AlIn3As2Sb2 on InAs at +0.25% strain, cation first / VASP (PBE) (remark: positive if it keeps its carrier in the second material) / offset between the valence band maxima -0.229 eV / CBO 0.569 eV
YFe2B2 (space group I4/mmm), (001) surface / RPBE / RPBE molecular adsorption energy of CO -1.50 eV
TlYTe2 (space group R-3m) / r2SCAN+rVV10 / heat of formation -1.25 eV atom⁻¹
MgPbGe2Cl14 (space group P-31c) / vdW-DF-cx / crystal density 2.62 g/cm3 / formation energy with respect to competing phases 35 meV per atom